Simulation summary

[r²SCAN with a full core hole] amorphous InGaZnO4 with a low mass density of 5.53 g cm⁻³, O atom (neighbours Ga at 1.90 Å (which has 4 O), Ga at 1.94 Å (5 O), Zn at 1.99 Å (4 O), In at 2.24 Å (6 O)), quenched sample no. 1, free of defects, convolved with a 1 eV broadening function, energies calibrated on the observed peak of ZnO (remark: such values missed their lab check; a learned potential made the glass): oxygen K-edge photoabsorption onset (defined by σ reaching 0.25 Mb) = 532.67 eV, spectral centroid Ec of the oxygen K-edge absorption in the range 528 to 548 eV = 538.84 eV, oxygen K-edge absorption peak energy (1st of 2 peaks) = 534.2 eV, photon energy of O K-edge absorption peak 2 of 2 = 537.5 eV
[r²SCAN with a full core hole] amorphous multicomponent oxide with In, Ga and Zn cations in a mole ratio of 5:1:6, O atom (neighbours Zn at 1.97 Å (which has 5 O), In at 2.04 Å (6 O), In at 2.15 Å (5 O), Zn at 2.41 Å (5 O)), quenched sample no. 4, free of defects, convolved with a 1 eV broadening function, energies calibrated on the observed peak of ZnO (remark: such values missed their lab check; a learned potential made the glass): oxygen K-edge photoabsorption onset (defined by σ reaching 0.25 Mb) = 531.21 eV, spectral centroid Ec of the oxygen K-edge absorption in the range 528 to 548 eV = 538.34 eV, oxygen K-edge absorption peak energy (1st of 4 peaks) = 532.8 eV, photon energy of O K-edge absorption peak 2 of 4 = 535.3 eV, O K-edge absorption peak energy (3rd of 4 peaks) = 541.1 eV, oxygen K-edge absorption peak energy (4th of 4 peaks) = 544.1 eV